Pb4SnSe3TeS [Pm]
functional: r²SCAN
remark: doubtful: the gap is so narrow that the bands may be inverted
m_h* (harmonic average over directions): 0.133 m_e

Ag2GaBS4 [C2, monoclinic]
functional: GGA-PBEsol
remark: doubtful: it relaxed to a cell whose proportions differ from the given one's by over 8%
m_h* (harmonic average over directions): 0.763 m_e

Na2Te2AsPO10 [P1, triclinic]
functional: r²SCAN
remark: doubtful
m_h* (harmonic average over directions): 1.194 m_e

Cu2HPS4 [P1, triclinic]
functional: r²SCAN
m_h* (harmonic average over directions): 1.186 m_e
Hill shear modulus: 29.58 GPa
Hill-averaged Young's modulus: 74.15 GPa
Poisson's ratio (Hill): 0.253
longitudinal wave speed c_L in a polycrystal: 5.020 km s⁻¹
transverse sound velocity v_t of the polycrystalline aggregate: 2.885 km s⁻¹

MnAuO3 [P21/m]
functional: r2SCAN+rVV10
remark: not the ground state
m_h* (harmonic average over directions): 2.132 m_e
largest single-site spin moment (m_max): 3.385 μ_B

Al8N4AsP3 [Cm, monoclinic]
functional: r²SCAN
remark: doubtful
m_h* (harmonic average over directions): 0.368 m_e

KLiTlSb [R3m, rhombohedral]
functional: rSCAN
m_h* (harmonic average over directions): 0.432 m_e

CsRbLi2Br4 [Imm2]
functional: TASK
remark: doubtful
m_h* (harmonic average over directions): 1.362 m_e

CsK2Cl3 [Immm, orthorhombic]
functional: r2SCAN+SOC
remark: doubtful
m_h* (harmonic average over directions): 1.712 m_e

Na2Sb2Se3S [Pm]
functional: PBEsol+D3
remark: doubtful
m_h* (harmonic average over directions): 0.704 m_e

Rb2SnBr5Cl [I4mm, tetragonal]
functional: r²SCAN
remark: doubtful
m_h* (harmonic average over directions): 1.154 m_e

CeTi2O6 [P-31m, trigonal]
functional: GGA-PBEsol
m_h* (harmonic average over directions): 2.977 m_e
Hill shear modulus: 59.01 GPa
Hill-averaged Young's modulus: 159.4 GPa
C11: 303.7 GPa
C12: 154.6 GPa

Na5HCl4 [R-3m]
functional: r²SCAN
m_h* (harmonic average over directions): 2.900 m_e

RbPbTlBr6 [P312, trigonal]
functional: GGA-PBEsol
remark: doubtful
m_h* (harmonic average over directions): 3.826 m_e

CsTiTe2 [C2/c]
functional: SCAN+rVV10
remark: doubtful
m_h* (harmonic average over directions): 4.158 m_e

In2AlGaSe4 [P1, triclinic]
functional: GGA-PBEsol
m_h* (harmonic average over directions): 0.301 m_e
Hill shear modulus: 12.26 GPa
Hill-averaged Young's modulus: 31.17 GPa
maximum zone-centre phonon frequency ω_max of the modelled cell: 371.8 1/cm
formation energy referenced to the P-1 phases of InAlSe2 and InGaSe2: 1.072 meV atom⁻¹
Poisson's ratio (Hill): 0.271